- CuAuF4 (#140): r2SCAN meta-GGA plasma frequency 0.85 eV, rms Fermi velocity ⟨v_F²⟩^(1/2) 1.10 ×10⁵ m/s, bulk resistivity × electron mean free path 92.3 ×10⁻¹⁶ Ω m², smallest intraband plasma frequency 0.62 eV, max. plasma freq. 1.19 eV, resistivity–mean free path product along the best axis 48.1 ×10⁻¹⁶ Ω m²
- Ba2InAl4Ge3 (#115): r2SCAN meta-GGA interband contribution to ε_2 at 0.5 eV 46, interband contribution to ε_2 at 0.75 eV 32, interband contribution to ε_2 at 1 eV 27, interband contribution to ε_2 at 1.25 eV 22, interband contribution to ε_2 at 1.5 eV 19, interband contribution to ε_2 at 2 eV 22
- Sr6Bi3As (#14): r2SCAN+rVV10 EFG tensor eigenvalue V_zz for As 4.26 ×10²¹ V/m², (V_xx − V_yy)/V_zz at the As site 0.83, magnitude of C_Q(As) 32.0 MHz, highest pure quadrupole resonance frequency of arsenic 17.8 MHz
- TaMnPd14 (#123): r2SCAN meta-GGA local magnetic moment on Ta -0.07 μB, local magnetic moment on Mn 4.18 μB